Calculated properties

## Cu2CsIBr2 (Pm)
r2SCAN+rVV10 results
net spin moment: 0.00 Bohr magnetons per atom

## Mn3Y2S6 (C2/m)
r2SCAN meta-GGA results
net spin moment: 0.00 Bohr magnetons per atom